First-principles data

* 2H-AlAgO₂, sheared by +3.6% between the [112̄0] and [11̄00] axes: rMGGAC CBM effective mass 0.53 mₑ
* SnLi₂GeS₄ (Cm, monoclinic), biaxially strained by -1% in the (100) plane: DFT (PBEsol) CBM effective mass 0.40 mₑ
* cubic GeTiO₃: rev-vdW-DF2+U CBM effective mass 0.29 mₑ
* C₂Cl₄N₃P (Cmcm, orthorhombic), under an applied pressure of 2 GPa: DFT-LDA (remark: doubtful) CBM effective mass 3.00 mₑ
* SnCd₂Se₃S (Cm, monoclinic), uniaxial strain ε = +2.4% along [001]: r2SCAN meta-GGA CBM effective mass 0.19 mₑ
* C₂H₁₀BN (P2₁/c, monoclinic), under an applied pressure of 1.5 GPa: HSE06+D3 (remark: doubtful) CBM effective mass 1.89 mₑ
* C₄H₆N₂S₂Sn (Pmmn, orthorhombic), under an applied pressure of 4 GPa: HSE06+D3 CBM effective mass 0.81 mₑ
* InK₂CsBr₄ (I4/mmm, tetragonal), under an applied pressure of 1 GPa: r2SCAN meta-GGA CBM effective mass 0.48 mₑ
* Sr₄SeTe₃ (Cmmm, orthorhombic), uniaxial strain ε = +1.2% along [100]: MVS (remark: doubtful) CBM effective mass 0.37 mₑ
* AgBC₄N₄ (P4̄3m, cubic), under an applied pressure of 3 GPa: DFT (PBEsol) CBM effective mass 2.95 mₑ
* C₉H₆CrO₃ (P2₁/m, monoclinic), under an applied pressure of 2 GPa: r²SCAN+D3(BJ) CBM effective mass 2.22 mₑ
* GaB₃N₄ (Imm2, orthorhombic): r2SCAN meta-GGA CBM effective mass 0.61 mₑ
* C₁₆H₁₁ClO (P1, triclinic), +1% (001) biaxial strain, out-of-plane dimension fixed: r²SCAN+D3(BJ) (remark: doubtful) CBM effective mass 5.96 mₑ
* Ba5Se4Te (I4/m): HSE06 hybrid DFT (remark: doubtful) CBM effective mass 0.40 mₑ
* SnS (P2₁/m, monoclinic): rev-vdW-DF2 CBM effective mass 0.21 mₑ; vs lab value: SnS (Pnma): electron mass 0.45 m_e (density-of-states, approximate)
* CdMgTe₂ (Amm2, orthorhombic): r²SCAN+D3(BJ) CBM effective mass 0.18 mₑ
* C5H13Cl3N2Cd (P21), on the lattice of C5H13Cl3N2Zn: r²SCAN+D3(BJ) CBM effective mass 1.38 mₑ
* ZnGaInO₄ (R3m, rhombohedral), biaxially strained by -3% in the (112̄0) plane: r2SCAN meta-GGA CBM effective mass 0.23 mₑ; vs lab value: unstrained ZnGaInO4 (amorphous): electron mass 0.34 m_e
* C₁₈H₁₄N₂S₄ (P2₁/c, monoclinic), biaxially strained by +0.5% in the (100) plane: r²SCAN+D3(BJ) (remark: doubtful) CBM effective mass 3.24 mₑ
* Ag2SiO3 (P212121), +1.5% biaxial strain in the (001) plane: r2SCAN meta-GGA CBM effective mass 0.51 mₑ
* ZnPb₂MgS₄ (I4̄, tetragonal), under an applied pressure of 2 GPa: DFT (PBEsol) CBM effective mass 0.43 mₑ
* AlInCaF₆ (P312, trigonal): DFT (PBEsol) CBM effective mass 0.89 mₑ
* fcc Ar (Fm-3m), -0.8% biaxial strain in the (111) plane: SCAN+rVV10 CBM effective mass 0.53 mₑ; vs lab value: unstrained Ar (solid, Fm-3m): electron mass 0.45 m_e (from Wannier series of CH3I impurity, impurity exciton spectra)
* Pt₂ZrSe₆ (P3̄1m, trigonal): rev-vdW-DF2 CBM effective mass 0.74 mₑ
* ZnAuAgSiS₄ (I4̄, tetragonal), +2% (001) biaxial strain, out-of-plane dimension fixed: r2SCAN meta-GGA CBM effective mass 0.19 mₑ
* K3WO4F (P-43m): HSEsol CBM effective mass 0.62 mₑ
* Al₄PAs₃ (Amm2, orthorhombic), lattice fixed to that of Ga₄PAs₃: rSCAN CBM effective mass 0.31 mₑ
* CoRbC₄O₄ (I4̄, tetragonal): BEEF-vdW CBM effective mass 2.70 mₑ
* LiLuSSe (C2/m, monoclinic): AM05 CBM effective mass 0.56 mₑ
* NbTaY₂O₈ (P1̄, triclinic): r2SCAN meta-GGA CBM effective mass 3.61 mₑ
* WOBr₄ (I4, tetragonal), biaxially strained by -2.25% in the (001) plane: rev-vdW-DF2 CBM effective mass 0.81 mₑ
* CdKCO₃Cl (P6̄m2, hexagonal): r2SCAN meta-GGA CBM effective mass 0.37 mₑ